formula  symmetry  theory  shear modulus (Hill average) [GPa]  Young's modulus (Hill average) [GPa]  highest zone-centre vibration of the computed cell [cm⁻¹]  energy of mixing from Ga3Nb3N8 and Al3Nb3N8 in the Pm structure [meV/atom]  Poisson's ratio (Hill average)  longitudinal speed of sound in a polycrystal [km/s]
Al$_2$GaNb$_3$N$_8$  No. 6  SevenNet-l3i5 (machine-learned potential)  37.70  101.1  866.1  -2.090  0.341  5.980